DFT-LDA predicts that orthorhombic Hf₅Ti₃Zn₂ intermetallic (Amm2, No. 38) (remark: doubtful: it includes the strain energy of another functional's geometry) has a formation energy referenced to the I4/mmm phases of Ti₄Zn and Hf₄Zn of 23.59 meV per atom.